Calculated properties

[ωB97X-D3(BJ)] the transition state of the gas-phase ligand exchange SiCl(CH3)3 + Si2H6 → SiHCl(CH3)2 + CH3SiH2SiH3, singlet path: imaginary frequency magnitude = 327 cm^-1, additional inter-reactant Si–Si bond distance = 2.62 Å, bond order from Mayer analysis of the extra Si···Si contact between the two reacting species = 0.31, sum of Hirshfeld atomic charges Σq over the fragment from reactant 1 = 0.05 e
[ωB97X-D3(BJ)] the transition state of the gas-phase addition VOCl3 + H2O → V(OH)2Cl3, singlet path: imaginary frequency magnitude = 1392 cm^-1, sum of Hirshfeld atomic charges Σq over the fragment from reactant 1 = -0.06 e
[ωB97X-D3(BJ)] gas-phase silylation TS for WF₆ + Si₂Cl₆ → W(SiCl₃)F₅ + SiCl₃F, reaction path with spin multiplicity 1: imaginary frequency magnitude = 116 cm^-1, sum of Hirshfeld atomic charges Σq over the fragment from reactant 1 = 0.28 e
[ωB97X-D3(BJ)] the transition state of the gas-phase silylation Pt(CH2CHCH2)2 + SiH4 → Pt(CH2CHCH2)(SiH3) + CH3CHCH2, singlet path: imaginary frequency magnitude = 784 cm^-1, r_Pt–H (extra reactant–reactant bond) = 1.58 Å, bond order (Mayer) of the additional Pt···H bonding interaction between the reactants = 0.53, r_C–Si (extra reactant–reactant bond) = 3.02 Å, bond order (Mayer) of the additional C···Si bonding interaction between the reactants = 0.15, sum of Hirshfeld atomic charges Σq over the fragment from reactant 1 = 0.13 e
[ωB97X-D3(BJ)] transition state of the gas-phase silylation Pt(CH3)3Cp + SiH4 → Pt(SiH3)(CH3)3 + CpH, reaction path with spin multiplicity 1: imaginary frequency magnitude = 1143 cm^-1, r_Pt–H (extra reactant–reactant bond) = 1.77 Å, bond order (Mayer) of the additional Pt···H bonding interaction between the reactants = 0.29, r_C–Si (extra reactant–reactant bond) = 4.52 Å, bond order (Mayer) of the additional C···Si bonding interaction between the reactants = 0.13, sum of Hirshfeld atomic charges Σq over the fragment from reactant 1 = 0.11 e
[ωB97X-D3(BJ)] transition state of the gas-phase reaction Ru(dmbd)(CO)2 + cyclo[NHSiH2NHSiH2] → RuH(cyclo[NSiH2NHSiH2])(dmbd)(CO)2, singlet path; second reactant: a molecular model of a silazane ring of two Si; surface modeled: silicon nitride; dmbd: 2,3-dimethylbutadiene: imaginary frequency magnitude = 1097 cm^-1, sum of Hirshfeld atomic charges Σq over the fragment from reactant 1 = 0.29 e
[ωB97X-D3(BJ)] transition state of the gas-phase silylation Ir(Me-amd)(CO)2 + SiH4 → Ir(SiH3)(CO)2 + HMe-amd, singlet path, step 1 of 2; HMe-amd: N,N'-dimethylacetamidine, Me-amd: N,N'-dimethylacetamidinate: imaginary frequency magnitude = 195 cm^-1, r_Ir–H (extra reactant–reactant bond) = 1.95 Å, bond order (Mayer) of the additional Ir···H bonding interaction between the reactants = 0.17, sum of Hirshfeld atomic charges Σq over the fragment from reactant 1 = 0.05 e
[ωB97X-D3(BJ)] the transition state of the gas-phase reaction Si(CH3)2(N(CH3)2)2 + cyclo[OSiH2OSiH2OSiH2] → Si(CH3)2(N(CH3)2)(OSiH2OSiH2OSiH2N(CH3)2), singlet path; second reactant: a molecular model of a siloxane ring of three Si; surface modeled: silica: imaginary frequency magnitude = 58 cm^-1, r_N–Si (extra reactant–reactant bond) = 2.05 Å, bond order (Mayer) of the additional N···Si bonding interaction between the reactants = 0.50, sum of Hirshfeld atomic charges Σq over the fragment from reactant 1 = 0.31 e
[ωB97X-D3(BJ)] gas-phase ligand-exchange TS for MoF₆ + SiH₂I₂ → MoF₅I + SiH₂FI, reaction path with spin multiplicity 1: imaginary frequency magnitude = 130 cm^-1, sum of Hirshfeld atomic charges Σq over the fragment from reactant 1 = -0.11 e
[ωB97X-D3(BJ)] gas-phase SiH₃N(CH₃)₂ + CH₃ → SiH₃N(CH₂)(CH₃) + CH₄ abstraction transition state, on the doublet potential energy surface: imaginary frequency magnitude = 1565 cm^-1, sum of Hirshfeld atomic charges Σq over the fragment from reactant 1 = 0.05 e, N_α − N_β on the first reactant fragment = 0.46
[ωB97X-D3(BJ)] transition state of the gas-phase abstraction Ru(PhEt)(chd) + OH → Ru(cyclo[CH2CHCHCHCHCH])(PhEt) + H2O, doublet path; PhEt: ethylbenzene, chd: 1,3-cyclohexadiene: imaginary frequency magnitude = 1638 cm^-1, r_Ru–O (extra reactant–reactant bond) = 2.12 Å, bond order (Mayer) of the additional Ru···O bonding interaction between the reactants = 0.47, sum of Hirshfeld atomic charges Σq over the fragment from reactant 1 = 0.16 e, N_α − N_β on the first reactant fragment = 0.92
[ωB97X-D3(BJ)] gas-phase ligand-exchange TS for WF₆ + TiCl₄ → WClF₅ + TiCl₃F, singlet PES, step 2/2: imaginary frequency magnitude = 30 cm^-1, sum of Hirshfeld atomic charges Σq over the fragment from reactant 1 = -0.03 e